DFT results

At the r2SCAN+rVV10 level, C14H22Cl4N4 (P-1, no. 2) shows an elastic stiffness C11 of 31.5 GPa, an elastic stiffness C12 of 16.8 GPa, an elastic stiffness C13 of 15.8 GPa, an elastic stiffness C22 of 29.7 GPa, an elastic stiffness C23 of 12.9 GPa and an elastic stiffness C33 of 16.8 GPa.
According to r2SCAN+rVV10, Mn2Se3S (Pm, no. 6) has an elastic stiffness C46 of -6.0 GPa.